Computed values

RuIrCu3Al5 [#8]
functional: HSE03
atomic volume: 14.2 Å3/atom

Nb2Zr2B3 [C2/m]
functional: PET-OMAD-S (machine-learned potential)
atomic volume: 14.6 Å3/atom

InGaAlP3 [#9]
functional: r²SCAN
atomic volume: 22.0 Å3/atom

ZrPdGe [#62]
functional: r²SCAN
atomic volume: 17.1 Å3/atom